HSE06 run on monoclinic In3Se2S2 (C2/m) finished: density of electronic states g(E) within roughly 0.2 eV on either side of the Fermi level = 0.167 states/eV per atom